DFT (r2SCAN) predicts that Hf2VAl3 [P63/mmc] has a bare intraband plasma frequency ħω_p of 1.67 eV, a lowest principal unscreened plasma frequency of 1.56 eV, a first (lowest) plasmon energy of 16.76 eV, a total solar absorptance of an opaque surface of 43 %, a luminous transmittance of a 10 nm thick film of 20 % and an energy width ΔE of the hyperbolic window of 0.00 eV.

DFT (r2SCAN) gives PdPtCuAl [F4̄3m] a bare intraband plasma frequency ħω_p of 7.03 eV, a first (lowest) plasmon energy of 17.43 eV, a localized surface plasmon resonance quality factor −ε_1/ε_2 at 633 nm of 0.56, a total solar absorptance of an opaque surface of 32 %, a luminous transmittance of a 10 nm thick film of 36 % and a mean interband ε″ (800–2500 nm) of 20.

DFT (r2SCAN) predicts that LaPd4Pt2 [I4/mmm] has a bare intraband plasma frequency ħω_p of 4.99 eV, a lowest principal unscreened plasma frequency of 4.45 eV, a first (lowest) plasmon energy of 23.55 eV, a localized surface plasmon resonance quality factor −ε_1/ε_2 at 633 nm of 0.13, a total solar absorptance of an opaque surface of 39 % and a luminous transmittance of a 10 nm thick film of 26 %.

DFT (r2SCAN) predicts that Cu₁₁Ga [Cmmm] has a bare intraband plasma frequency ħω_p of 8.04 eV, a lowest principal unscreened plasma frequency of 7.84 eV, a first (lowest) plasmon energy of 10.80 eV, a localized surface plasmon resonance quality factor −ε_1/ε_2 at 633 nm of 2.0, a total solar absorptance of an opaque surface of 18 % and a luminous transmittance of a 10 nm thick film of 42 %.

DFT (r2SCAN) gives La₅Ru₃Ga₂ [I2₁3] a bare intraband plasma frequency ħω_p of 1.87 eV, a first (lowest) plasmon energy of 11.50 eV, a total solar absorptance of an opaque surface of 43 %, a luminous transmittance of a 10 nm thick film of 17 % and a mean interband ε″ (800–2500 nm) of 35.

DFT (r2SCAN) gives Y₄Rh₂Pd [I4̄2d] a bare intraband plasma frequency ħω_p of 2.27 eV, a lowest principal unscreened plasma frequency of 2.18 eV, a first (lowest) plasmon energy of 10.83 eV, a total solar absorptance of an opaque surface of 43 %, a luminous transmittance of a 10 nm thick film of 22 % and an energy width ΔE of the hyperbolic window of 0.00 eV.

DFT (r2SCAN) gives Rh₄Ir [I4/m] a bare intraband plasma frequency ħω_p of 9.00 eV, a lowest principal unscreened plasma frequency of 8.92 eV, a first (lowest) plasmon energy of 9.04 eV, a localized surface plasmon resonance quality factor −ε_1/ε_2 at 633 nm of 1.0, a total solar absorptance of an opaque surface of 17 % and a luminous transmittance of a 10 nm thick film of 9 %.

DFT (r2SCAN) gives TiVAl₆ [P4/mmm] a bare intraband plasma frequency ħω_p of 4.58 eV, a lowest principal unscreened plasma frequency of 4.46 eV, a first (lowest) plasmon energy of 16.79 eV, a total solar absorptance of an opaque surface of 42 %, a luminous transmittance of a 10 nm thick film of 22 % and an energy width ΔE of the hyperbolic window of 0.00 eV.

DFT (r2SCAN) predicts that La₁₂Ru₆Sn [Im3̄] has a bare intraband plasma frequency ħω_p of 2.15 eV, a first (lowest) plasmon energy of 10.94 eV, a localized surface plasmon resonance quality factor −ε_1/ε_2 at 633 nm of 0.13, a total solar absorptance of an opaque surface of 41 %, a luminous transmittance of a 10 nm thick film of 21 % and a mean interband ε″ (800–2500 nm) of 37.

DFT (r2SCAN) gives Hf₄N₃ [I4/mmm] a bare intraband plasma frequency ħω_p of 4.51 eV, a lowest principal unscreened plasma frequency of 4.34 eV, a localized surface plasmon resonance quality factor −ε_1/ε_2 at 633 nm of 0.45, a total solar absorptance of an opaque surface of 40 %, a luminous transmittance of a 10 nm thick film of 35 % and a mean interband ε″ (800–2500 nm) of 35.

DFT (r2SCAN) predicts that CaLa₈Co₂ [C2/m] has a bare intraband plasma frequency ħω_p of 1.99 eV, a lowest principal unscreened plasma frequency of 1.76 eV, a first (lowest) plasmon energy of 10.56 eV, a localized surface plasmon resonance quality factor −ε_1/ε_2 at 633 nm of 0.26, a total solar absorptance of an opaque surface of 38 % and a luminous transmittance of a 10 nm thick film of 22 %.

DFT (r2SCAN) gives AcAu₂In₂ [I4/mmm] a bare intraband plasma frequency ħω_p of 5.38 eV, a lowest principal unscreened plasma frequency of 4.51 eV, a first (lowest) plasmon energy of 12.00 eV, a localized surface plasmon resonance quality factor −ε_1/ε_2 at 633 nm of 0.34, a total solar absorptance of an opaque surface of 38 % and a luminous transmittance of a 10 nm thick film of 30 %.

DFT (r2SCAN) gives Mg₂PtGa [P6₃/mmc] a bare intraband plasma frequency ħω_p of 5.59 eV, a lowest principal unscreened plasma frequency of 2.94 eV, a first (lowest) plasmon energy of 14.71 eV, a total solar absorptance of an opaque surface of 42 %, a luminous transmittance of a 10 nm thick film of 28 % and an energy width ΔE of the hyperbolic window of 0.10 eV.

DFT (r2SCAN) predicts that Y4AlSi4 [C2/m] has a bare intraband plasma frequency ħω_p of 2.84 eV, a lowest principal unscreened plasma frequency of 2.51 eV, a first (lowest) plasmon energy of 15.10 eV, a total solar absorptance of an opaque surface of 51 %, a luminous transmittance of a 10 nm thick film of 25 % and an energy width ΔE of the hyperbolic window of 0.00 eV.

DFT (r2SCAN) predicts that MgHf2C [R-3m] has a bare intraband plasma frequency ħω_p of 3.59 eV, a lowest principal unscreened plasma frequency of 2.61 eV, a first (lowest) plasmon energy of 14.92 eV, a localized surface plasmon resonance quality factor −ε_1/ε_2 at 633 nm of 0.03, a total solar absorptance of an opaque surface of 45 % and a luminous transmittance of a 10 nm thick film of 25 %.

DFT (r2SCAN) gives Hf₃ZrZn₄ [P4/mmm] a bare intraband plasma frequency ħω_p of 2.31 eV, a lowest principal unscreened plasma frequency of 2.09 eV, a first (lowest) plasmon energy of 5.97 eV, a total solar absorptance of an opaque surface of 44 %, a luminous transmittance of a 10 nm thick film of 17 % and an energy width ΔE of the hyperbolic window of 0.00 eV.

r2SCAN+rVV10 predicts that Y₈InSb₃Te₄ [R3̄m] has a bare intraband plasma frequency ħω_p of 3.27 eV, a first (lowest) plasmon energy of 15.17 eV, a total solar absorptance of an opaque surface of 62 %, a luminous transmittance of a 10 nm thick film of 45 %, an energy width ΔE of the hyperbolic window of 0.00 eV and a mean interband ε″ (800–2500 nm) of 11.

r2SCAN+rVV10 predicts that Sc2BiTe [R3m] has a bare intraband plasma frequency ħω_p of 2.24 eV, a lowest principal unscreened plasma frequency of 1.57 eV, a first (lowest) plasmon energy of 15.89 eV, a total solar absorptance of an opaque surface of 59 %, a luminous transmittance of a 10 nm thick film of 34 % and an energy width ΔE of the hyperbolic window of 0.05 eV.

DFT (r2SCAN) predicts that Ag6Au5Zn [Immm] has a bare intraband plasma frequency ħω_p of 7.97 eV, a lowest principal unscreened plasma frequency of 7.64 eV, a localized surface plasmon resonance quality factor −ε_1/ε_2 at 633 nm of 5.6, a total solar absorptance of an opaque surface of 15 %, a luminous transmittance of a 10 nm thick film of 55 % and an energy width ΔE of the hyperbolic window of 0.00 eV.

DFT (r2SCAN) predicts that Ni₂AsP [P2₁/c] has a bare intraband plasma frequency ħω_p of 2.75 eV, a lowest principal unscreened plasma frequency of 2.52 eV, a first (lowest) plasmon energy of 20.74 eV, a localized surface plasmon resonance quality factor −ε_1/ε_2 at 633 nm of 0.01, a total solar absorptance of an opaque surface of 42 % and a luminous transmittance of a 10 nm thick film of 22 %.

DFT (r2SCAN) predicts that Y₂Ga₃Al₂ [Cmcm] has a bare intraband plasma frequency ħω_p of 3.72 eV, a lowest principal unscreened plasma frequency of 2.34 eV, a first (lowest) plasmon energy of 14.24 eV, a localized surface plasmon resonance quality factor −ε_1/ε_2 at 633 nm of 0.01, a total solar absorptance of an opaque surface of 39 % and a luminous transmittance of a 10 nm thick film of 15 %.

DFT (r2SCAN) predicts that PdAg₄Au₄ [I4/mmm] has a bare intraband plasma frequency ħω_p of 6.62 eV, a lowest principal unscreened plasma frequency of 5.98 eV, a localized surface plasmon resonance quality factor −ε_1/ε_2 at 633 nm of 1.1, a total solar absorptance of an opaque surface of 24 %, a luminous transmittance of a 10 nm thick film of 41 % and an energy width ΔE of the hyperbolic window of 0.00 eV.

DFT (r2SCAN) gives PtZnSb [F4̄3m] a bare intraband plasma frequency ħω_p of 6.67 eV, a first (lowest) plasmon energy of 14.83 eV, a localized surface plasmon resonance quality factor −ε_1/ε_2 at 633 nm of 0.20, a total solar absorptance of an opaque surface of 39 %, a luminous transmittance of a 10 nm thick film of 39 % and a mean interband ε″ (800–2500 nm) of 13.

DFT (r2SCAN) predicts that Pt₂Sn₅ [R3̄m] has a bare intraband plasma frequency ħω_p of 5.08 eV, a lowest principal unscreened plasma frequency of 4.90 eV, a first (lowest) plasmon energy of 13.62 eV, a localized surface plasmon resonance quality factor −ε_1/ε_2 at 633 nm of 0.17, a total solar absorptance of an opaque surface of 31 % and a luminous transmittance of a 10 nm thick film of 13 %.

DFT (r2SCAN) gives SrAg₄F₁₂ [Im3̄m] a bare intraband plasma frequency ħω_p of 3.63 eV, a first (lowest) plasmon energy of 3.62 eV, a width Δ(ħω) of the transparency band above the plasmon of 7.89 eV, a localized surface plasmon resonance quality factor −ε_1/ε_2 at 633 nm of 3.9, a total solar absorptance of an opaque surface of 30 % and a luminous transmittance of a 10 nm thick film of 88 %.

DFT (r2SCAN) gives BaPtAuZn₂ [I4mm] a bare intraband plasma frequency ħω_p of 5.10 eV, a lowest principal unscreened plasma frequency of 4.78 eV, a first (lowest) plasmon energy of 10.26 eV, a localized surface plasmon resonance quality factor −ε_1/ε_2 at 633 nm of 0.73, a total solar absorptance of an opaque surface of 38 % and a luminous transmittance of a 10 nm thick film of 34 %.

r2SCAN+rVV10 gives BiRh₂Te₂ [P6₃/mmc] a bare intraband plasma frequency ħω_p of 4.28 eV, a lowest principal unscreened plasma frequency of 2.93 eV, a first (lowest) plasmon energy of 18.51 eV, a localized surface plasmon resonance quality factor −ε_1/ε_2 at 633 nm of 0.24, a total solar absorptance of an opaque surface of 39 % and a luminous transmittance of a 10 nm thick film of 24 %.

DFT (r2SCAN) predicts that Sc₄AsSe₂S [P2/m] has a bare intraband plasma frequency ħω_p of 4.00 eV, a lowest principal unscreened plasma frequency of 3.33 eV, a first (lowest) plasmon energy of 18.43 eV, a localized surface plasmon resonance quality factor −ε_1/ε_2 at 633 nm of 0.02, a total solar absorptance of an opaque surface of 52 % and a luminous transmittance of a 10 nm thick film of 69 %.

DFT (r2SCAN) gives Sr₃YAg₄ [P4/mmm] a bare intraband plasma frequency ħω_p of 4.65 eV, a lowest principal unscreened plasma frequency of 4.24 eV, a first (lowest) plasmon energy of 10.30 eV, a localized surface plasmon resonance quality factor −ε_1/ε_2 at 633 nm of 0.02, a total solar absorptance of an opaque surface of 40 % and a luminous transmittance of a 10 nm thick film of 45 %.

DFT (r2SCAN) predicts that Y₃Rh₃In₂Sn [Amm2] has a bare intraband plasma frequency ħω_p of 3.18 eV, a lowest principal unscreened plasma frequency of 2.40 eV, a first (lowest) plasmon energy of 13.47 eV, a total solar absorptance of an opaque surface of 43 %, a luminous transmittance of a 10 nm thick film of 27 % and an energy width ΔE of the hyperbolic window of 0.00 eV.

DFT (r2SCAN) predicts that Y2Au4ZnSi3 [P-4m2] has a bare intraband plasma frequency ħω_p of 4.89 eV, a lowest principal unscreened plasma frequency of 4.58 eV, a first (lowest) plasmon energy of 15.11 eV, a total solar absorptance of an opaque surface of 43 %, a luminous transmittance of a 10 nm thick film of 27 % and an energy width ΔE of the hyperbolic window of 0.00 eV.

DFT (r2SCAN) gives SrMg2Ag4 [I4/mmm] a bare intraband plasma frequency ħω_p of 5.43 eV, a lowest principal unscreened plasma frequency of 5.34 eV, a first (lowest) plasmon energy of 7.77 eV, a localized surface plasmon resonance quality factor −ε_1/ε_2 at 633 nm of 1.8, a total solar absorptance of an opaque surface of 23 % and a luminous transmittance of a 10 nm thick film of 38 %.